First-principles data

Compound, Symmetry, System, Method, Theoretical Kane energy at the minimum direct band gap [eV]
thallium(I) selenate, "Pnma, orthorhombic", "gap: G0W0, wavelength: 589, thickness: 500", r²SCAN+rVV10, 0.75
Lu2MoO6, C2/c, "gap: HSE06, wavelength: 589, thickness: 500", r²SCAN, 0.00
Cu₂GaAlTe₄, "I4̄, tetragonal", "gap: HSE06, wavelength: 589, thickness: 500", r²SCAN+rVV10, 2.49
LiMgGaF₆, "P4₂nm, tetragonal", "gap: HSE06, wavelength: 589, thickness: 500", r²SCAN+rVV10, 0.00
ordered Mg₀.₂Cd₀.₈Se, "I4̄, tetragonal", "gap: HSE06, wavelength: 589, thickness: 500", r²SCAN, 9.95
CaMnGeO4, Pnma, "gap: HSE06, wavelength: 589, thickness: 500", r²SCAN+U, 0.00
Hf₃GeO₈, "I4̄2m, tetragonal", "gap: HSE06, wavelength: 589, thickness: 500", r²SCAN, 0.33